Q: What does r2SCAN with HSE06 band edges give for 3C-SiC(110) covered by Pd3Sn (remark: this method failed its lab check)?
A: The barrier height Φ_Bn is 0.67 eV and the barrier height Φ_Bp is 1.55 eV.

Task: estimate the r2SCAN+rVV10 with HSE06 band edges result for tetragonal Sr2TiO4(001) on a tetragonal CdZnTe2(001) [zincblende (100)] substrate.
Answer: hole barrier from Sr2TiO4 into CdZnTe2 -2.23 eV and electron barrier from CdZnTe2 into Sr2TiO4 -0.23 eV

Task: estimate the r2SCAN with HSE06 band edges result for H-terminated diamond(110) covered by NbB (remark: this method failed its lab check).
Answer: barrier height Φ_Bn 3.78 eV and barrier height Φ_Bp 1.51 eV

Q: What does r2SCAN+rVV10 give for Fm-3m Pt(100) on Fm-3m RbF(100)?
A: The shortest interatomic distance across the interface is 3.72 Å and the interfacial dipole energy is 0.85 eV.

Task: estimate the HSE06 with spin–orbit coupling result for In0.625Ga0.375As/In0.5Al0.5As on InP(001).
Answer: electron barrier from In0.625Ga0.375As into In0.5Al0.5As 0.595 eV, hole barrier from In0.625Ga0.375As into In0.5Al0.5As 0.298 eV, theoretical bandgap of In0.625Ga0.375As 0.536 eV and theoretical bandgap of In0.5Al0.5As 1.429 eV

Q: What does r2SCAN+rVV10 give for an AgMg(110) coating on Mo-terminated MoC(0001) (tungsten carbide structure)?
A: The ideal work of separation is 2.92 J m⁻², the W_ad (capped at 2γ_metal) is 2.18 J m⁻², the contact angle θ is 0 ° and the interfacial distance is 2.43 Å.

Task: estimate the r2SCAN result for interfacial In_Si in the graded model of SiO2 on Si(110) (areal density 1.59 × 10¹⁴ cm⁻²) (remark: energies inside the insulator are largely the cost of charging the slab; an idealized interface; this method failed its lab check).
Answer: relative energy when substituting for Si in the bulk-like region of Si (main interface site = 0) 0.38 eV, ΔE vs. main interface site (Si site, atomic layer 5 of Si) 0.35 eV, site energy when replacing a host atom in the second silicon atomic layer, with the main interface site taken as zero 0.00 eV, E(Si site, 1st atomic layer of Si) − E(main interface site) 0.23 eV, energy at the Si site in bulk SiO2 relative to the main interface site 5.83 eV and energy of an interstitial in bulk SiO2 relative to the main interface site 1.13 eV

Q: What does HSE06 with spin–orbit coupling give for the interface of ZnSe0.0625Te0.9375 with GaSb, coherently strained to (110)-oriented GaSb (remark: this method failed a lab check: barrier for electrons)?
A: The electron barrier from ZnSe0.0625Te0.9375 into GaSb is -0.437 eV.

Q: What does r2SCAN with HSE06 band edges give for Ga3Ag on a-Al2O3 (remark: a learned potential made the glass; doubtful)?
A: The barrier height Φ_Bp is 4.36 eV.

Q: What does r2SCAN+rVV10 with HSE06 band edges give for hexagonal InGaO3(11-20) on an anti-bixbyite Mg3P2(100) substrate?
A: The hole barrier from InGaO3 into Mg3P2 is -2.59 eV and the electron barrier from Mg3P2 into InGaO3 is -1.53 eV.

Task: estimate the r2SCAN+rVV10 with HSE06 band edges result for monolayer Mo0.75W0.25S2 stacked on monolayer WTeS.
Answer: electron barrier from WTeS into Mo0.75W0.25S2 0.275 eV

Task: estimate the r2SCAN+rVV10 result for a rhombohedral RbSmO2(10-14)/tetragonal BaMoO4(112) stack.
Answer: ideal work of separation 0.85 J m⁻², shortest interatomic distance across the interface 2.54 Å and interfacial dipole energy -1.59 eV

Task: estimate the r2SCAN+rVV10 with HSE06 band edges result for the C49 ZrSi2(010)/orthorhombic BaTiO3(100) interface (remark: this method failed a lab check: a barrier's change between two metals on one substrate).
Answer: barrier height Φ_Bn 0.32 eV and barrier height Φ_Bp 3.19 eV

Task: estimate the r2SCAN+rVV10 result for I4/mmm Sr4P2O(001) on Fm-3m MgO(100).
Answer: ideal work of separation 0.53 J m⁻², shortest interatomic distance across the interface 2.65 Å and interfacial dipole energy 0.15 eV

Q: What does r2SCAN give for GaSb(110) covered by LaGa2?
A: The γ_int is 0.48 J m⁻².

Task: estimate the r2SCAN+rVV10 result for a γ′-Cu3Al(100)/α-W(110) stack.
Answer: ideal work of separation 4.19 J m⁻², shortest interatomic distance across the interface 2.49 Å and work function difference (Cu3Al minus W) -0.10 eV

Q: What does r2SCAN+rVV10 with HSE06 band edges give for an In(101) coating on Ta3N5(110) (pseudobrookite structure)?
A: The barrier height Φ_Bn is 0.22 eV.

Q: What does r2SCAN+rVV10 give for a L21 Co2MnGe(100)/L-Mg2NF(001) stack (remark: this method failed a lab check: work of separation)?
A: The ideal work of separation is 2.33 J m⁻².

Task: estimate the r2SCAN+rVV10 with HSE06 band edges result for an Os(0001) coating on HfO2(−111) (baddeleyite structure).
Answer: barrier height Φ_Bn 2.18 eV

Task: estimate the r2SCAN result for the amorphous-SiO2/mostly crystalline HfO2 interface with an oxide layer of Ge and Pr in a 75:25 ratio (remark: a learned potential made the glass).
Answer: Vth change -0.194 V, added thickness 2.721 Å and formation energy E_f per cation (crystalline oxide reference) 0.060 eV

Q: What does r2SCAN with HSE06 band edges give for crystalline Os3Au on a-ZrO2, with 4.5 interfacial O atoms per nm² (remark: a learned potential made the glass; doubtful)?
A: The barrier height Φ_Bp is 2.659 eV.

Q: What does r2SCAN+rVV10 with HSE06 band edges give for I4/mmm Pt2Si(112) on I-42d ZnSiAs2(101) (remark: this method failed a lab check: a barrier's change between two metals on one substrate)?
A: The barrier height Φ_Bn is 1.22 eV and the barrier height Φ_Bp is 0.47 eV.

Task: estimate the r2SCAN+rVV10 result for a cubic V3Sn(100)/rhombohedral SrZrN2(10-14) stack.
Answer: shortest interatomic distance across the interface 1.84 Å and interfacial dipole energy 1.60 eV

Q: What does r2SCAN+rVV10 give for a Pt3Sn(111) coating on MoO2(100) (tugarinovite structure)?
A: The interfacial distance is 2.04 Å.